DFT-r2SCAN gives Hf$_{3}$TaRh$_{4}$ intermetallic [Cm] a B$_{0}$ of 193 GPa.
MACE-MPA-0 (machine-learned potential) predicts that Sc3As2Se [Immm] has a B$_{0}$ of 78 GPa.
DFT-HSE06 predicts that W$_{4}$MoAl intermetallic [P4/mmm] has a B$_{0}$ of 278 GPa.
DFT (LDA) gives Sr3InO [Pm-3m] a B$_{0}$ of 48 GPa.